Calculated properties

Compound	Space group	Case	Method	Remark	Result
otherwise H-covered GaN(0001), with one Al atom in the nearest like top site that isn't bonded to the site	-	reaction NH2* + H* → NH3(g) (recombinative desorption) at two neighbouring top atoms (Ga-NH2 and Ga-H), H on three top atoms in four, 1.05 nm² cell	rev-vdW-DF2//r²SCAN+rVV10	r2SCAN+rVV10 missed its lab check on barriers; the surface rearranged as it relaxed	activation barrier from the start of the path 1.50 eV; activation energy of the reverse reaction starting from the adsorbed products 0.52 eV; overall reaction barrier, maximum energy rise from any state to a subsequent state, including product desorption 2.72 eV
amorphous InGaZnO4 (cooled at 3 K/ps)	-	Zn atom (bonded to 4 O; 3.93 Å from the defect) at an O vacancy holding two H (charge +2; as one H on metal and a hydroxyl; the missing O was bonded to 3 In and 1 Zn; nearest metals In at 2.1 Å, In at 2.1 Å, In at 2.6 Å, Zn at 2.7 Å and Ga at 3.2 Å)	DFT (r2SCAN)	such values missed their lab check; a learned potential made the glass; the sign means little, as η is near 1	zinc-67 quadrupolar coupling C_Q -21.2 MHz; electric-field-gradient (EFG) asymmetry η 0.90
hydroxylated monoclinic HfO₂(1̄11) surface (2.3 terminal OH/nm², 2.3 bridging OH/nm²)	-	Si atom (in C5H13O2Si; bonded to 2 O and C, and to 2 O of the surface) of the adsorbed product of the step O-H* + Si(nPr)(OMe)3 → O-Si(nPr)(OMe)2* + MeOH, coverage 0.76 per nm²	r²SCAN ΔSCF on r²SCAN+rVV10 geometries	its lab check passed, but had no case like this; the product may have lower forms	Si 2p3/2 binding energy (referenced to the vacuum level of the adsorbate-free surface, calibrated to one measured line) 106.78 eV
organosilicate glass (SiCOH) with CH2 as a quarter of its bridges (modelled as Si32C16O48H32)	-	one HCl molecule, at one cell's bottleneck, in a ring of 10 Si, 3 C and 7 O atoms, centred 1.3 Å from the nearest atom of the undisturbed glass, closest contact H to O 1.71 Å, at the transition state	r²SCAN+rVV10	the glass is a bond-switching model; the top is approximate, as no saddle converged	ω_harm of the guest (highest mode, fixed host) 2490 cm-1; rigid-host harmonic frequency ω of guest mode 2 (in descending order of frequency) 670 cm-1; harmonic vibrational frequency of the guest's 3rd highest mode with the glass atoms frozen 520 cm-1; harmonic wavenumber ν̃ of the 4th highest guest mode in a rigid glass matrix 230 cm-1; harmonic wavenumber ν̃ of the 5th highest guest mode in a rigid glass matrix 130 cm-1
SiH₂ on (1×1)-H/Ru(0001), H at fcc sites	-	coverage 0.99 per nm², intact	rev-vdW-DF2	a bond of the surface opens	shortest bond from adsorbate Si to surface Ru 2.37 Å
amorphous In-Zn oxide (In:Zn = 2:1)	-	O atom (neighbours Zn at 1.97 Å (which has 4 O), In at 2.16 Å (7 O), In at 2.18 Å (5 O), In at 2.21 Å (5 O); 2.51 Å from the defect) at interstitial H (charge -1; as H on metal; nearest metals In at 1.9 Å, In at 1.9 Å, In at 3.0 Å, In at 3.1 Å and In at 3.4 Å)	HSE06 ΔSCF on r²SCAN geometries	not checked against measurements; a learned potential made the glass; the structure isn't a minimum in HSE06; usually not the lowest form at this charge; without the cell's charged background, about 0.2 eV higher per unit of positive charge	core-electron binding energy shift ΔCEBE of O 1s from the O mean in the defect-free film -0.61 eV
clean 2×1-reconstructed Ge(001) surface	-	band of the symmetric Si-H stretch of SiH2 bonded to Ge and Si (one mode per cell) at the reacting site after the step Si2H6(g) → Si2H5* + H* (at neighbouring atoms of two dimers in one row (bare Ge and bare Ge)), 2.6 nm² cell	r²SCAN+rVV10	the product may have lower forms	⟨d⟩ of the stretching bonds 1.488 Å; longitudinal Cartesian force constant between the bonded atoms 16.4 eV/Å²
reaction Co(CH3CH(CH2)NC(CH3)NCH(CH3)CH3)(iPr-amd)* → Co(iPr-amd)* + CH3CH(CH2)NC(CH3)NCH(CH3)CH3* on Al/Co-terminated CoAl(110)	-	iPr-amd: N,N'-diisopropylacetamidinate	harmonic transition-state theory on rev-vdW-DF2	this method missed its lab check on barriers; the program warned about an electronic state	lg(k_fwd/s⁻¹) at 200 °C 2.8; lg(k_fwd/s⁻¹) at 300 °C 4.5; lg(k_fwd/s⁻¹) at 400 °C 5.7; log10 of the reverse reaction rate per site in s⁻¹ at unit coverages and 300 °C -4.1
gas-phase dissociation BH(NMe2)2⁺ → B(NMe2)2⁺ + H	-	-	ωB97M-V//ωB97X-D3(BJ)	not checked against measurements	dissociation energy D_0 1.66 eV
Zr	P63/mmc	slip by 1/3[-12-10] on (10-10), under 3% tensile strain along the plane's normal, counting the work against that constant stress	PBEsol on r²SCAN geometries	not checked against measurements	unstable SFE with out-of-plane relaxation only 135 mJ/m²
Hf₀.₅Zr₀.₅O₂ (polar orthorhombic Pca2₁) doped with Ca on 3.12% of the cation sublattice and charge-balanced by vacancies on 1.56% of O sites	-	(001) film at +2% biaxial strain, one quasi-random Zr16Hf15CaO63 cell, lowest unconstrained path found for polarization reversal in 32 formula units	r²SCAN+rVV10	-	transition-state volume per cation 34.80 Å³; theoretical VBM–CBM gap (at the transition state) 4.02 eV
Mg/Si co-doped zinc-blende GaN (16.7% Mg and 16.7% Si, as fractions of cation sites)	-	stress-free, one quasi-random Ga32Mg8Si8N48 cell	r²SCAN+rVV10	-	effective coordination number of N 3.7; mean bond length of nitrogen atoms 1.906 Å
the gas-phase reaction Ti(OtBu)4 + HF → TiF(OtBu)3 + tBuOH	-	-	ωB97M(2)//PBE0-D3(BJ)	not checked against measurements; the reactants first form a complex; the barrier from the reactants' complex may be much higher	ΔH^‡ at 298 K for one step, referenced to isolated reactants -22.8 kJ/mol
gas-phase dissociative ionization e⁻ + Zr(MeCp)Me(OMe) → Zr(MeCp)Me⁺ + OCH3 + 2 e⁻	-	-	ωB97M-V//ωB97X-D3(BJ)	not checked against measurements	0 K thermochemical threshold energy 10.73 eV
LaRhGe₂	Cmcm	r2SCAN structure, axes c < a < b	HSE06 + Boltzmann transport with a constant mean free path	the same calculation in r2SCAN missed its lab check; so anisotropic that a polycrystal's value can lie far from the mean	Hall carrier concentration n_H at 295 K (from the magnitude of the mean R_H) 3.32 ×10²² cm⁻³; μ_Hall/ℓ (T = 295 K, MFP ℓ in nm) 1.26 cm2/V·s
antipolar orthorhombic (Pbca) ZrO₂ doped with 6.25 cat.% Y, charge-compensated by oxygen vacancies on 1.56% of the O sites	-	clamped to the polar phase's (111) plane at +1% biaxial strain, in its own lowest orientation, one quasi-random Zr30Y2O63 cell	HSE06 on r²SCAN+rVV10 geometries	not checked against measurements	theoretical VBM–CBM gap (counting any defect levels) 5.01 eV
hydrogen interstitial defect in amorphous In-Ga-Zn oxide of metal composition In:Ga:Zn = 2:1:1	-	-	DFT (r2SCAN)	a learned potential made the glass; not checked against measurements; the RPA puts such levels lower in energy; some of its traps are shallow in r2SCAN, and may ionise in a larger cell	inter-sample standard deviation of the +1/-1 thermodynamic charge transition level, between the lowest-energy sites of each charge state 0.18 eV
intermediate in the aqueous cleavage of the Si-O bond of Si(OH)F2-OH by OH⁻	-	3 further explicit waters, etchant at 1 mol/L, associative path; at this point: adduct	ωB97M-V/SMD//B3LYP-D4	-	Wiberg bond index (WBI) for the Si-O bond to the departing group 0.67; IAO charge on the central Si atom 1.95 e; q_IAO(leaving O) -0.89 e
4H-SiC	P6₃mc	defect pair of substitutional oxygen on the carbon site and substitutional arsenic on the silicon site, 4H polytype, charge +2, spin 1/2, on the hexagonal site of C and the quasi-cubic site of Si, about Cs symmetry, nucleus: As with 3 C at 1.90 Å, part of the defect and with the most spin	r²SCAN on HSE06 geometries	the isotropic part lacks core polarization; in a test radical the isotropic part was over 25% off the all-electron value	⁷⁵As isotropic hfcc 1013 MHz; ⁷⁵As dipolar hyperfine coupling A_dip (A∥ = A_iso + 2A_dip) 197 MHz
the aqueous cleavage of the Si-O bond of SiF3-OSi(OH)3 (a cluster model of SiO2) by H3PO4 with H3O⁺	-	3 further explicit waters, etchant at 1 mol/L, its parts already together, associative path	PBE0-D3(BJ)/SMD//B3LYP-D4	this method missed its lab check; in ωB97M-V/SMD it lies below a neighboring minimum, so is no barrier from that side	Gibbs free energy of the first transition state (Si-O bond formation and H transfer) relative to the separated reactants at 25 °C 21.6 kJ/mol; G(TS2) − ΣG(isolated reactants) for the Si–O bond-forming step at 25 °C 39.3 kJ/mol
boron-doped Al₀.₆₇Sc₀.₃₃N, rocksalt phase, doping level 8.33% of cation sites	-	stress-free, one quasi-random Al28Sc16B4N48 cell	r²SCAN+rVV10	the same calculation in HSE06 missed its lab check	theoretical VBM–CBM gap (counting any defect levels) 1.99 eV
otherwise clean Si(001)-(2×1) surface	-	reaction PHC(CH3)3* → PC(CH3)3* + H* (decomposition of an adsorbed fragment; the group's H moves to a surface Si atom that is three or more bonds from its site, and its P atom bonds to a surface Si atom that is two bonds from its site) at the two atoms of one dimer (Si-PHC(CH3)3 and Si-H), 2.36 nm² cell	rev-vdW-DF2//r²SCAN+rVV10	r2SCAN+rVV10 missed its lab check on barriers	E_act 0.91 eV; reverse barrier height E_b,rev 1.22 eV
bare TiN(100)	-	reaction [C4H7O]* + Mo(NtBu)2(NMe2)2 → NMe2* + [C4H7O]Mo(NtBu)2(NMe2)* (Mo(NtBu)2(NMe2)2 = bis(tert-butylimido)bis(dimethylamido)molybdenum) at a full inhibitor layer of butanal (bound by butanal → C4H7O* + ½ H2; 5.6 per nm²), 1.78 nm² cell, gas at 10 Pa	transition-state theory on optB88-vdW//r²SCAN+rVV10	not checked against measurements; from a constrained structure, not a true saddle; its electronic state is in doubt; the final products' energy is unknown; with estimated vibrations	log₁₀ of the net reaction rate per surface site (s⁻¹) at 150 °C, side reactions ignored -68.4; log₁₀ of the net reaction rate per surface site (s⁻¹) at 250 °C, side reactions ignored -56.7; log₁₀ of the net reaction rate per surface site (s⁻¹) at 350 °C, side reactions ignored -48.8
amorphous In-Ga-Zn oxide (In:Ga:Zn = 1:3:2)	-	O atom (bonded to 2 In and 1 Ga; 3.49 Å from the defect) at interstitial H (charge -1; as a hydroxyl; nearest metals Ga at 2.4 Å, Ga at 2.5 Å, Ga at 2.5 Å, Ga at 2.7 Å and In at 3.3 Å)	HSE06 on r²SCAN geometries	such values missed their lab check; a learned potential made the glass; it may ionize in a larger cell; metals trap two of the electrons, and in HSE06 such forms are almost never as stable as charge +1	oxygen-17 quadrupolar coupling C_Q 2.99 MHz
Gd-substituted wurtzite AlN (16.7% cation-site substitution)	-	stress-free, one quasi-random Al40Gd8N48 cell	r²SCAN+rVV10	this method missed its lab check	high-frequency dielectric constant perpendicular to the c axis 4.85; high-frequency dielectric constant parallel to the c axis 4.97
RuAl	Pm3̄m	substitutional vanadium on the ruthenium site	LAK + defect scattering theory	not checked against measurements	dilute-limit defect resistivity per at.% 5.48 μΩ cm per at.%
t-ZrO₂:Sr (P42/nmc) with 6.25% Sr on the cation sublattice and 3.12% charge-compensating V_O on the O sublattice	-	clamped to the polar phase's (111) plane at 0% biaxial strain, in its own lowest orientation, one quasi-random Zr30Sr2O62 cell	HSE06 on r²SCAN+rVV10 geometries	not checked against measurements	theoretical VBM–CBM gap (counting any defect levels) 5.65 eV
SiH2Cl2 adsorbed on Si-terminated Mo5Si3(110)	-	-	rev-vdW-DF2	this method missed its lab check on binding energies	free energy of adsorption with harmonic vibrational contributions at 200 °C and 10 Pa -0.15 eV; free energy of adsorption with harmonic vibrational contributions at 300 °C and 10 Pa 0.10 eV; free energy of adsorption with harmonic vibrational contributions at 400 °C and 10 Pa 0.35 eV
gaseous tert-butylhydrazine (tBuNHNH2)	-	C atom (bonded to N and 3 C), isolated molecule	HSE06 ΔSCF on r²SCAN+rVV10 geometries	-	C 1s photoelectron peak position on a vacuum-referenced binding-energy scale calibrated with one experimental line 291.31 eV; C 1s binding energy shift relative to C bonded to 4 H in gas-phase CH₄ 0.46 eV
dangling bond on a silicon atom with two Si and one O nearest neighbors, in the vicinity of the SiO₂/Si(001) interface	-	1.2 Å into the Si from interface 1, total charge 0, reaction: Si-H + H2O → Si-OH + H2	r²SCAN+rVV10	one path at one site in one model; the products have a lower arrangement; not checked against measurements	back-reaction barrier, E_b,rev 1.11 eV; ΔE = E_final − E_initial 0.18 eV
reaction Ni(tmeda)Cl* → NiCl* + tmeda* on Al/Ni-terminated NiAl(110)	-	tmeda: tetramethylethylenediamine	RPBE//rev-vdW-DF2	-	barrier height from the adsorbed reactant to the transition state 0.53 eV
the gas-phase reaction CH2F2 → CHF + HF	-	-	r²SCAN-D4//PBE0-D3(BJ)	the same calculation in ωB97M-V missed its lab check on main-group barriers; the saddle lies below the separated products	ΔH‡ at 298 K for one step 312.2 kJ/mol